Calculated properties

## NiTiAs in P-62m
r2SCAN results
electrons per atom (filled shells, Ti 3d): 3.1
band centre from the Fermi level (filled shells, Ti 3d): -2.38 eV
electrons per atom (filled shells, Ni 3d): 8.9
band centre from the Fermi level (filled shells, Ni 3d): -2.45 eV
electrons per atom (filled shells, As 4s): 1.5
band centre from the Fermi level (filled shells, As 4s): -12.86 eV

## Pt3NiTi in C2/m
r2SCAN results
electrons per atom (filled shells, Ti 3d): 2.8
band centre from the Fermi level (filled shells, Ti 3d): -2.85 eV
electrons per atom (filled shells, Ni 3d): 8.8
band centre from the Fermi level (filled shells, Ni 3d): -1.92 eV
electrons per atom (filled shells, Pt 5d): 8.9
band centre from the Fermi level (filled shells, Pt 5d): -3.81 eV

## BiRh2BaSb in P2_1/m
r2SCAN results
electrons per atom (filled shells, Bi 6p): 3.4
band centre from the Fermi level (filled shells, Bi 6p): -3.16 eV
electrons per atom (filled shells, Sb 5s): 1.6
band centre from the Fermi level (filled shells, Sb 5s): -9.90 eV
electrons per atom (filled shells, Sb 5p): 3.6
band centre from the Fermi level (filled shells, Sb 5p): -3.51 eV

## ZnLa7Cl12 in R-3
r2SCAN+rVV10 results
electrons per atom (filled shells, Cl 3p): 5.4
band centre from the valence band top (filled shells, Cl 3p): -5.38 eV

## monoclinic telluric acid (H6TeO6)
r2SCAN+rVV10 results
electrons per atom (filled shells, O 2p): 5.0
band centre from the valence band top (filled shells, O 2p): -2.48 eV

## Pd5Ba12O2 in C2/m
r2SCAN results
electrons per atom (filled shells, Ba 5p): 6.0
band centre from the Fermi level (filled shells, Ba 5p): -14.31 eV
electrons per atom (filled shells, Pd 4d): 9.7
band centre from the Fermi level (filled shells, Pd 4d): -2.84 eV
electrons per atom (filled shells, O 2p): 5.3
band centre from the Fermi level (filled shells, O 2p): -3.99 eV

## KC4O2F2 in P2/c
r2SCAN results
electrons per atom (filled shells, K 3p): 6.0
band centre from the valence band top (filled shells, K 3p): -11.51 eV
electrons per atom (filled shells, C 2p): 2.3
band centre from the valence band top (filled shells, C 2p): -5.74 eV
electrons per atom (filled shells, O 2p): 4.8
band centre from the valence band top (filled shells, O 2p): -2.76 eV

## SnOHBr in C2/m
r2SCAN+rVV10 results
electrons per atom (filled shells, Sn 5s): 1.8
band centre from the valence band top (filled shells, Sn 5s): -4.48 eV
electrons per atom (filled shells, Sn 5p): 1.1
band centre from the valence band top (filled shells, Sn 5p): -3.47 eV
electrons per atom (filled shells, O 2p): 5.0
band centre from the valence band top (filled shells, O 2p): -5.11 eV